Task: estimate the r2SCAN+rVV10 on r2SCAN geometries result for the recoil ejection of Br from the surface of Br-substituted a-HfO$_{2}$ that started with 6.7 OH per nm², with 0.8 Br per nm² replacing OH (outermost Br atom with 1 Br-Hf bond to the surface, recoil along the outward surface normal, 1.19 nm² cell, 0 K) (remark: not checked against measurements; a learned potential made the glass).
Answer: frozen-atom removal energy (to take neutral Br far away with every atom frozen) 5.36 eV

Q: What does r2SCAN+rVV10 on r2SCAN geometries give for the recoil ejection of H from the surface of HF-modified H-Si(110) (originally one H on each top Si, 1.6 HF/nm² added) (H knocked outward at 0° to the surface normal, starting 0.71 Å below the highest atom, 1 H-Si bond to the substrate, 1.25 nm² supercell at 0 K) (remark: the same calculation in r2SCAN missed its lab check on differences between elements' cohesive energies)?
A: The frozen-atom removal energy (to take neutral H far away with every atom frozen) is 3.90 eV.